Calculated properties

free-standing (112)-oriented anatase TiO2 film (I41/amd, 6 cation layers thick), 3 HF adsorbed on each surface per 29 Å² cell | PBEsol on r²SCAN+rVV10 geometries (remark: not checked against measurements; some molecules are loosely bound and turn easily; sensitive to the arrangement of H) | abs(E_vac(top face) − E_vac(bottom face)): 0.01 eV
bare amorphous Al2O3, Cl atom (bonded to Al of the surface) of reacted HfCl4 (split into Cl3Hf (on Al and O) and Cl (on Al)), coverage 0.90 per nm² | PBEsol ΔSCF on r²SCAN+rVV10 geometries (remark: not checked against measurements; one small patch, and a learned potential made the glass; other products may be lower) | Cl 2p3/2 CLS vs. Hf-bonded Cl in gas-phase HfCl4: -1.87 eV